Simulation summary

Compound; Space group; System; Functional; Frequency of the lowest Γ-point optical mode (negative values denote imaginary frequencies) [cm⁻¹]
Ag2ZrCl6; R-3; +2% biaxial strain in the (0001) plane; PET-MAD-S 1.6+D3(BJ) (machine-learned potential); 41.44
Zn₂BaN₂; No. 164; -; DFT-r2SCAN; 91.70
PdMg₂Sr; No. 160; -; SevenNet-l3i5 (machine-learned potential); 76.03
ordered NiTe₀.₂₅S₀.₇₅; No. 6; -; rVV10; 69.88